DFT results

At the r2SCAN level, ordered Ta0.2Nb0.8C in R-3m (on the lattice of TaNb4N5) shows a density of states within about 0.2 eV of the Fermi level of 0.355 states/eV per atom.
According to LAK, ReSe4Ti in P-6m2 has a density of states within about 0.2 eV of the Fermi level of 0.391 states/eV per atom, a spin polarisation near the Fermi level of 81.44 % and a largest spin moment on one atom of 1.021 μB.